First-principles data

r2SCAN+rVV10 gives Cs$_2$TaI$_4$Br$_2$ (C2/m, monoclinic) a shortest Ta–Br distance of 2.52 Å, a shortest Ta–I distance of 2.83 Å and a shortest Cs–Br distance of 3.88 Å.